## bare GaN(10-10), surface N atom (bonded to 3 Ga, and to Si of the adsorbate; level with the adsorbate-free surface's top heavy atom) beside intact adsorbed SiF4, coverage 1.01 per nm²
r²SCAN on r²SCAN+rVV10 geometries results
remark: partly dissociated, with a bond stretched by over 18%
Bader effective charge of nitrogen in the ground state: -1.86 e
q$_{Bader}$(N) with the core hole (hole charge included): -1.48 e